* BaCoTaO5 in No. 15, (110) face, slab thickness = 10.6 Å: hybrid DFT (HSE06) total magnetic moment per atom 0.50 μ_B/atom
* Co2Pt3Ni4 in No. 12: DFT (PBEsol) total magnetic moment per atom 0.83 μ_B/atom
* full-Heusler MnRu2Sn, (110) face, slab thickness = 6.5 Å: hybrid DFT (HSE06) (remark: not the ground state) total magnetic moment per atom 0.88 μ_B/atom
* ScFeSi, (100)-oriented film, around 10 Å in thickness, indices relative to the ordered structure's axes: SOGGA total magnetic moment per atom 0.18 μ_B/atom
* VSnO4 in No. 65: PBEsol+U total magnetic moment per atom 0.17 μ_B/atom
* RuCoNiAl in No. 119, (100) face, slab thickness = 3.6 Å: hybrid DFT (HSE06) total magnetic moment per atom 1.04 μ_B/atom
* RhCoZnAl in F-43m, (110) surface, 6.2 Å film: DFT-LDA total magnetic moment per atom 0.14 μ_B/atom
* FePt4Ni7 in No. 2: r²SCAN+rVV10 total magnetic moment per atom 0.85 μ_B/atom